Computed values

- clean NiSi(010) surface (indexed in Pnma with b as the shortest axis), surface Ni atom (bonded to 4 Si, and to Cl of the adsorbate; 0.1 Å above the adsorbate-free surface's top heavy atom) beside intact adsorbed Si2Cl6, θ = 0.89 nm⁻²: PBEsol ΔSCF on r²SCAN+rVV10 geometries (remark: its lab check passed, but had no case like this; the thin slab distorts; the surface is metastable, as it has a lower form; at best metastable, as a reacted form is lower) nickel 2p3/2 core-electron binding energy shift (ΔCEBE) from the same level in the substrate -0.83 eV